{"formula": "orthorhombic ordered Cd0.8Hg0.2Se0.4Te0.6", "sg": "Imm2, no. 44", "case": "neutral vacant Se site (Va(Se)) (site 2 of 2), 30-atom cell, μi = μi(pure element)", "xc": "PET-OMat-S (machine-learned potential)", "ΔEf [eV]": 2.41}
{"formula": "trigonal ordered MoS0.75SeTe0.25", "sg": "P3m1, no. 156", "case": "neutral vacant S site (Va(S)) (site 1 of 3), 36-atom cell, μi = μi(pure element)", "xc": "rev-vdW-DF2", "ΔEf [eV]": 3.43}
{"formula": "In2Ga2AlP5", "sg": "Cm", "case": "neutral P vacancy (next to 1 Al, 2 Ga and 1 In), 30-atom cell, from the pure elements", "xc": "LDA", "remark": "doubtful: it includes the strain energy of another functional's geometry", "ΔEf [eV]": 3.45}
{"formula": "quaternary Heusler MnFeCoSi", "case": "neutral antisite Mn on the Co sublattice (Mn(Co)), 32-atom cell, μi = μi(pure element)", "xc": "LDA", "ΔEf [eV]": 0.06}
{"formula": "InBF4", "sg": "Pnma", "case": "neutral F vacancy (site 1 of 3), 24-atom cell, from the pure elements", "xc": "WC", "ΔEf [eV]": 6.21}
{"formula": "trigonal Cd3Zn3S4Se2", "sg": "P3m1, no. 156", "case": "neutral vacant Zn site (Va(Zn)) (next to 1 S and 3 Se), 36-atom cell, μi = μi(pure element)", "xc": "LDA", "remark": "doubtful: it includes the strain energy of another functional's geometry", "ΔEf [eV]": 3.63}
{"formula": "trigonal Li2SnN2", "sg": "P-3m1, no. 164", "case": "neutral vacant Li site (Va(Li)), 45-atom cell, μi = μi(pure element)", "xc": "MACE-MPA-0 (machine-learned potential)", "ΔEf [eV]": 1.16}
{"formula": "monoclinic ordered Si0.5Ge0.5", "sg": "Pm, no. 6", "case": "neutral vacant Ge site (Va(Ge)) (site 3 of 4), 32-atom cell, Ge-rich growth conditions", "xc": "optB88-vdW", "remark": "doubtful: it includes the strain energy of another functional's geometry", "ΔEf [eV]": 2.16}
{"formula": "trigonal ordered Mg0.25Zn0.75O", "sg": "P3m1, no. 156", "case": "neutral vacant Zn site (Va(Zn)) (site 3 of 3), 32-atom cell, μi = μi(pure element)", "xc": "PBEsol", "ΔEf [eV]": 5.68}
{"formula": "cubic ordered In0.75Ga0.25N", "sg": "P-43m, no. 215", "case": "neutral antisite Ga on the In sublattice (Ga(In)), 32-atom cell, μi = μi(pure element)", "xc": "PET-OMat-S (machine-learned potential)", "ΔEf [eV]": -0.87}
{"formula": "orthorhombic CoNiAl2", "sg": "Pmma, no. 51", "case": "neutral antisite Co on the Ni sublattice (Co(Ni)), 32-atom cell, μi = μi(pure element)", "xc": "PET-OMat-S (machine-learned potential)", "ΔEf [eV]": 0.14}
{"formula": "hexagonal ScRu2", "sg": "P63/mmc, no. 194", "case": "neutral vacant Ru site (Va(Ru)) (site 1 of 2), 36-atom cell, Ru-rich growth conditions", "xc": "PBE", "ΔEf [eV]": 1.58}
{"formula": "tetragonal PbTiO3", "sg": "P4mm", "case": "neutral Li interstitial, 30-atom cell, from the pure elements", "xc": "PBE", "remark": "doubtful: it includes the strain energy of another functional's geometry", "ΔEf [eV]": 0.28}
{"formula": "orthorhombic Ga5AlP3As3", "sg": "Pmm2, no. 25", "case": "neutral antisite Ga on the P sublattice (Ga(P)) (site 1 of 3), 24-atom cell, μi = μi(pure element)", "xc": "PBE+D3(BJ)", "remark": "doubtful: it includes the strain energy of another functional's geometry", "ΔEf [eV]": 2.42}
{"formula": "HfTaS2Te2", "case": "neutral vacant Te site (Va(Te)) in a sheet, 36-atom cell, μi = μi(pure element)", "xc": "PBE", "remark": "doubtful: it includes the strain energy of another functional's geometry", "ΔEf [eV]": 1.84}
{"formula": "hexagonal Zn3SSe2", "sg": "P63mc, no. 186", "case": "neutral antisite S on the Se sublattice (S(Se)) (site 1 of 2), 36-atom cell, μi = μi(pure element)", "xc": "PET-OMat-S (machine-learned potential)", "ΔEf [eV]": -0.21}